## indium gallium nitride In4GaN5 in R3m, O atom occupying a N lattice site (site 5 of 5), 1/15 substitution
r²SCAN+D3(BJ)-ATM results
calculated gap between filled and empty levels: 0.000 eV

## CaWO4 (calcium tungsten oxide) in I4_1/a, vanadium atom occupying a Ca lattice site, 1/8 substitution
r²SCAN results
calculated gap between filled and empty levels: 1.320 eV

## K2BaSnI6 in R3, Ca substituting for K (site 1 of 2), 1 in 6
HSE results
calculated gap between filled and empty levels: 1.793 eV
net spin moment of the cell: 1 μB
largest spin moment on one atom: 0.391 μB

## hexagonal perovskite Ru2Ba3NaO9
optB86b-vdW results
remark: not the ground state
calculated gap between filled and empty levels: 0.000 eV

## MgZnSn3O8 in Cm, neutral Sn vacancy (site 1 of 2), 26-atom cell
WC results
calculated gap between filled and empty levels: 0.127 eV

## HfZrS2Te2, neutral Te vacancy (next to 2 Hf and 1 Zr) in a sheet, 36-atom cell
HSE results
remark: doubtful: the run may have ended in a false, metastable or unconverged electronic or spin state
calculated gap between filled and empty levels: 0.000 eV

## double perovskite CoSr2TeO6, Cr atom occupying a Co lattice site, 1/4 substitution
CAM-B3LYP results
calculated gap between filled and empty levels: 2.170 eV
net spin moment of the cell: 13 μB
largest spin moment on one atom: 3.170 μB

## Sn4SiGe3 in Pm
SCAN results
calculated gap between filled and empty levels: 0.000 eV

## clinoenstatite-type magnesium metagermanate, Au atom occupying a Mg lattice site (site 2 of 2), 25% Au doping
BLYP results
calculated gap between filled and empty levels: 0.332 eV

## PdSnS4 in P2/m, Ag substituting for Pd, 12.5% Ag
r²SCAN+D3(BJ) results
calculated gap between filled and empty levels: 0.000 eV

## silver cadmium aluminum telluride AgCdAlTe3 in Cm, Co atom occupying an Al lattice site, 1/6 substitution
ωB97X results
remark: doubtful
calculated gap between filled and empty levels: 3.479 eV
net spin moment of the cell: 2 μB

## Cu2CdGeTe4 in I-42m, Bi substituting for Te, 12.5% Bi
HSE results
calculated gap between filled and empty levels: 0.000 eV

## Rb2K4SbBi in P-6m2, Sr substituting for Rb (next to 3 Bi and 6 K), 25% Sr
GGA-PBEsol results
calculated gap between filled and empty levels: 0.000 eV

## palladium silver oxide PdAgO2 in C2/m, neutral O vacancy (3-fold site), 24-site supercell
optB88-vdW results
calculated gap between filled and empty levels: 0.152 eV

## Mo3WS4Te4 in P-6m2, Bi atom occupying a S lattice site (next to 3 Mo), 1/16 substitution
r²SCAN+rVV10 results
calculated gap between filled and empty levels: 0.000 eV

## In4TeSe2S in Pm, neutral In on the Te site (site 1 of 2), 32-site supercell
HSE06+D3(BJ) results
calculated gap between filled and empty levels: 0.000 eV